Simulation summary

adsorbate-free cubic-phase TaN(100) with structural distortion, surface Ta atom (bonded to 5 N, and to N of the adsorbate; 0.6 Å below the adsorbate-free surface's top heavy atom; one of 2 alike) beside intact adsorbed SiH2(NHtBu)2, 0.65 nm⁻² coverage by RPBE ΔSCF on r²SCAN+rVV10 geometries (remark: its lab check passed, but had no case like this; the thin slab distorts; the surface is metastable, as it has a lower form; the slab is probably too thin, so it may be 0.4 eV off; its calibration, in a metal, may not carry over) => core-level Ta 4f7/2 binding energy (from the Fermi level, calibrated to one measured line) 23.65 eV
clean Ta(110) surface, surface Ta atom (bonded to 10 Ta, and to Cl of the adsorbate; 0.1 Å above the adsorbate-free surface's top heavy atom; one of 6 alike) beside the adsorbed product of the step TiCl3* → TiCl2* + Cl* (earlier: TiCl4 dissociates at its bond to Cl), 0.81 nm⁻² coverage by RPBE ΔSCF on r²SCAN+rVV10 geometries (remark: its lab check passed, but had no case like this; may be in another magnetic state; the product may have lower forms) => core-level Ta 4f7/2 binding energy (from the Fermi level, calibrated to one measured line) 22.06 eV, core-level Ta 4f7/2 binding-energy shift (relative to the substrate's own line) 0.49 eV